Compound; Symmetry; Case; Method; Remark; Surface energy per unit area [J m⁻²]; measured
ordered Hf0.25Ti0.75N; C2/m, No. 12; (010) face, t_film = 7.6 Å; r²SCAN; doubtful: it includes the strain energy of another functional's geometry; 3.0; -
SnTe2; Pa-3, No. 205; (001) face, t_film = 7.5 Å; r²SCAN; doubtful: it includes the strain energy of another functional's geometry; 0.1; -
Mn3Sn; P63/mmc, No. 194; (0001) face, t_film = 8.6 Å; PBE; -; 1.6; -
Ru; Fm-3m; (110) surface, 5.3 Å film; PBE; doubtful: it includes the strain energy of another functional's geometry; 2.8; -
Cd2P3I; C2/c, No. 15; (001) face, t_film = 7.4 Å; r²SCAN; -; 0.7; -
ZnAg3; P63/mmc, No. 194; (0001) face, t_film = 4.6 Å; r²SCAN; -; 0.8; -
hcp Li; P63/mmc, No. 194; (0001) face, t_film = 10.2 Å; PET-MAD-S 1.6 (machine-learned potential); -; 0.5; -
HfO2; Pbca, No. 61; (001) face, t_film = 10.2 Å; PBEsol; doubtful: it includes the strain energy of another functional's geometry; 1.7; -
delta-TiN; -; (110) face, t_film = 9.0 Å; PBEsol; -; 3.1; -
Ta2O5; Pmmn, No. 59; (010) face, t_film = 19.7 Å; PET-OMAD-S (machine-learned potential); doubtful; 0.8; -
WGeSi; Cmcm, No. 63; (010) face, t_film = 12.1 Å; r²SCAN; doubtful: it includes the strain energy of another functional's geometry; 2.0; -
wurtzite CuCl; P63mc; (10-10) surface, 10.0 Å film; PBEsol; doubtful: it includes the strain energy of another functional's geometry; -0.1; -
YSc4N5; I4/m, No. 87; (001) face, t_film = 9.1 Å; MACE-MPA-0 (machine-learned potential); -; 1.2; -
cubic BP; -; (110) face, t_film = 8.0 Å; PBE; -; 2.0; -
orthorhombic Sr2Si; Pnma, No. 62; (010) face, t_film = 5.2 Å; PBE+D3(BJ); -; 0.8; -
Li4CaN2; I41/amd, No. 141; (110) face, t_film = 5.3 Å; PBEsol; -; 1.4; -
BaNiS2; P4/nmm; (100) surface, 6.6 Å film; PBEsol; doubtful: it includes the strain energy of another functional's geometry; 0.8; -
wurtzite GaN; P63mc; (10-10) surface, 8.3 Å film; r2SCAN+D4; doubtful: it includes the strain energy of another functional's geometry; 2.1; -
ordered Ta0.25Nb0.75; Fm-3m, No. 225; (110) face, t_film = 11.6 Å; PBE; doubtful: it includes the strain energy of another functional's geometry; 2.1; -
Ti3Cu2Al; Pmmn; (010) surface, 16.7 Å film; r²SCAN; doubtful: it includes the strain energy of another functional's geometry; 2.2; -
ordered Hf0.5Zr0.5O2; I41/a, No. 88; (110) face, t_film = 5.4 Å; PET-OMat-S+D3(BJ) (machine-learned potential); -; 2.0; -
D019 MoCo3; P63/mmc, No. 194; (10-10) face, t_film = 13.3 Å; PET-OMat-S (machine-learned potential); -; 2.8; -
cubic GaP; -; (110) face, t_film = 3.9 Å; PBEsol; -; 0.7; surface energy = 1.9 J/m² (zinc-blende, (110) face)
β-Co; -; (001) face, t_film = 15.6 Å; PBEsol; -; 2.9; Co (Fm-3m): mean surface energy = 2.282 J/m² (high temperature, near melting point)